harmonic transition-state theory on RPBE//rev-vdW-DF2 predicts that the reaction Si2Cl6* → 2 SiCl3* on Si-terminated tetragonal MoSi2(112) precovered with 1.8 C6H6 per nm² (1.65 nm² cell) (remark: only an estimate, as no saddle converged; may be too fast, as any rise to the separated fragments isn't counted; further bonds break past the saddle; the reactant is unbound in this method, so this means little) has a log10 of the forward rate coefficient in s⁻¹ at 200 °C of -10.6, a log10 of the forward rate coefficient in s⁻¹ at 300 °C of -6.6 and a log10 of the forward rate coefficient in s⁻¹ at 400 °C of -3.8.

optB88-vdW//rev-vdW-DF2 predicts that C₂H₅/Ir(100) (remark: the same calculation in rev-vdW-DF2 missed its lab check) has a formation energy w.r.t. CH₄(g) + H₂(g) of 0.61 eV.

r2SCAN gives BAs [F-43m] (under a constant hydrostatic pressure of 8 GPa, in shear on (111) along [11-2], other stresses relaxed, stress and strain counted from the hydrostatic state) an enthalpy of deformation (21% strain in shear) of 185.3 meV/atom, an enthalpy of deformation (24.5% strain in shear) of 238.8 meV/atom, an enthalpy of deformation (28% strain in shear) of 295.5 meV/atom, an enthalpy of deformation (31.5% strain in shear) of 354.0 meV/atom, an enthalpy of deformation (35% strain in shear) of 414.4 meV/atom and an enthalpy of deformation (38.5% strain in shear) of 475.3 meV/atom.

BEEF-vdW on rev-vdW-DF2 geometries predicts that an ordered monolayer of the phosphonic acid C10H6F17O3P (R-PO(OH)2 → RPO3H* + ½ H2, R = 1H,1H,2H,2H-perfluorodecyl) on bare (110)-oriented NiAl surface (remark: not checked against measurements; a small difference, which magnifies errors) has a differential reaction energy per molecule from 2.47 to 2.89 molecules/nm² (negative = favorable) of -3.4 eV and a differential reaction energy per molecule from 2.89 to 3.46 molecules/nm² (negative = favorable) of -2.4 eV.